Calculated properties

[DD-PBE0] H_i in a-InGaZnO4, 168-atom sample no. 7, Fermi level at the conduction band minimum, against ½H2 (remark: a learned potential made the glass; not checked against measurements; includes a lasting rearrangement of the glass): formation energy at the most stable site (charge -1, as a hydroxyl beside two trapped electrons) = -0.45 eV
[r2SCAN on HSE06 geometries] diamond cubic Si [Fd-3m], Ge_Si-Zn_Si associate, charge +1, spin 3/2, about C3v symmetry, nucleus: Si with 4 Si at 2.36 Å, 6.01 Å from the atom with the most spin, mean of 3 alike (remark: the ground state is unsure; probably depends on the cell's size; sensitive to the k-mesh; the isotropic part lacks core polarization): isotropic ²⁹Si hyperfine coupling a = -4.20 MHz, axial ²⁹Si hyperfine coupling b (A∥ = a + 2b) = -1.47 MHz
[r2SCAN+rVV10//rev-vdW-DF2] Ru(CO)3 adsorbed on Ru(0001) (remark: the same calculation in rev-vdW-DF2 missed its lab check): formation energy (against Ru(s), CH4(g), H2O(g) and H2(g)) = 4.07 eV
[ωB97M-V//r2SCAN+rVV10] LiF(100), reaction Li* + F* + Si(CH3)3(OCH3)(g) → Li(OCH3)* + SiF(CH3)3(g) at a top Li atom (originally bonded to 5 F), 1.18 nm² cell (remark: not checked against measurements): reaction energy of the ligand's uptake = 0.49 eV
[DFT-r2SCAN] cubic IrAl [Pm-3m], bound H–vacancy pair, with the vacancy on the Ir site,, H next to 1 Ir and 4 Al (remark: the real crystal is probably full of vacancies, unlike this ideal one): Bader charge of H = -0.42 e, Bader volume of H = 5.2 Å³
[DFT-HSE06] zinc-blende ZnS [F-43m], O migration by the vacancy mechanism, path: the lowest for long-range travel, on S's site, paired with a vacancy of S, charge 0 (remark: a rival form or path lies close; not checked against measurements): migration volume (positive if pressure raises the barrier) = 41.2 Å³, slope of the migration barrier with tensile biaxial strain in the (001) plane (minimum over orientations) = -216 meV/%, slope of the migration barrier with tensile biaxial strain in the (001) plane (maximum over orientations) = -111 meV/%, slope of the migration barrier with tensile strain under uniaxial stress along [110] (minimum over orientations) = -141 meV/%, slope of the migration barrier with tensile strain under uniaxial stress along [110] (maximum over orientations) = -41 meV/%
[ωB97M-V//ωB97X-D3(BJ)] the gas-phase dissociation GaMe(SiMe3) → Ga(SiMe3) + CH3 (remark: not checked against measurements): bond dissociation energy at 0 K = 1.80 eV
[RPBE + dilute-defect thermodynamics] orthorhombic Cu3Al [Pmmn], 0.2 at.% excess Cu, with the a axis shorter than b (remark: the same calculation in r2SCAN missed its lab check on diffusion in compounds): effective activation energy at 300 °C of diffusion by the Al vacancy, formation plus migration (along c) = 4.72 eV, effective activation energy at 300 °C of diffusion by the Cu vacancy, formation plus migration (along c) = 1.69 eV, effective activation energy at 300 °C of diffusion by the Cu interstitial, formation plus migration (along c) = 2.92 eV